Calculated properties

OH⁻-induced Si–Si bond breaking in water at a SiF-Si vertex of the H-passivated Si10 cage mimicking Si(111) (extra explicit waters: 3, etchant: 1 M, mechanism: associative) was studied in ωB97M-V/SMD//B3LYP-D4 (remark: this method missed its lab check; no saddle was found, so a constrained structure stands in for it), where its electronic energy of transition state 2, where the silicon–silicon bond breaks, relative to infinitely separated reactants equals -69.2 kJ/mol.

Within ωB97M-V/SMD//B3LYP-D4, the aqueous oxidation of the Si-H bond of Si(OH)-H on an edge of a ten-atom cage cut from silicon and capped with H, as on a (100) face (a cluster model of silicon) by HO2⁻ (3 further explicit waters, etchant at 1 mol/L, multistep oxidation) (remark: this method missed its lab check; probably too high, as this functional overestimates saddles with a long O-O bond) is found to have an electronic energy of the second transition state relative to the separated reactants (H-O forms, Si-H breaks, O-O breaks and H transfer) of -10.7 kJ/mol.

the aqueous-phase reaction of F⁻ with SiH(SiH$_{3}$)(OH)-SiH$_{3}$ (Si cluster model) that breaks the Si-Si bond (extra explicit waters: 3, etchant: 1 M, mechanism: associative) was studied in ωB97M-V/SMD//B3LYP-D4 (remark: this method missed its lab check; no saddle was found, so a constrained structure stands in for it), where its electronic energy of transition state 2, where the silicon–silicon bond breaks, relative to infinitely separated reactants equals -13.5 kJ/mol.

Within ωB97M-V/SMD//B3LYP-D4, aqueous-phase oxidation by the HO$_{2}$⁻ anion of the Si–H bond in SiGe modeled as a SiH(GeH$_{3}$)F–H cluster (stepwise oxidative pathway, 1 M etchant, 3 added explicit waters) (remark: this method missed its lab check; probably too high, as this functional overestimates saddles with a long O-O bond) is found to have an electronic energy of the second transition state relative to the separated reactants (H-O forms, Si-H breaks, O-O breaks and H transfer) of -15.8 kJ/mol.

Within ωB97M-V/SMD//B3LYP-D4, the aqueous Si(SiH$_{3}$)$_{2}$(OH)-GeH$_{3}$ + HF$_{2}$⁻ reaction (Si–Ge cleavage, SiGe cluster model) (extra explicit waters: 3, etchant: 1 M, mechanism: associative) (remark: this method missed its lab check; no saddle was found, so a constrained structure stands in for it) is found to have a relative electronic energy of TS2 (Si-Ge scission, separated reactants as zero) of 6.7 kJ/mol.

Within ωB97M-V/SMD//B3LYP-D4, Si–O bond scission by H$_{3}$PO$_{4}$(aq) at Si(OH)$_{2}$-O in the Si(OH)$_{2}$O(SiH$_{2}$O) ring model of strained SiO$_{2}$ (extra explicit waters: 3, etchant: 1 M, mechanism: associative) (remark: this method missed its lab check; a structure keeps a stray imaginary mode) is found to have a second-step (H transfer) transition-state electronic energy relative to the reactants at infinite separation of -53.1 kJ/mol.

the aqueous Ge(GeH$_{3}$)(SiH$_{3}$)(OH)-SiH$_{3}$ + OH⁻ reaction (Ge–Si cleavage, SiGe cluster model) (extra explicit waters: 3, etchant: 1 M, mechanism: associative) was studied in ωB97M-V/SMD//B3LYP-D4 (remark: this method missed its lab check; no saddle was found, so a constrained structure stands in for it), where its relative electronic energy of TS2 (Ge-Si scission, separated reactants as zero) equals 19.9 kJ/mol.

acidic Ga–As hydrolysis (cluster: Ga(OH)$_{2}$(H$_{2}$O)-AsH$_{2}$, model for: GaAs, etchant: aq. H$_{3}$O⁺) (hydrolysis reaction, 4 additional explicit waters, etchant concentration 1 mol/L) was studied in ωB97M-V/SMD//B3LYP-D4 (remark: this method missed its lab check; no saddle was found, so a constrained structure stands in for it; includes the metal's uptake of water; the metal may hold too few waters), where its relative electronic energy of TS2 (Ga-As scission, separated reactants as zero) equals -58.0 kJ/mol.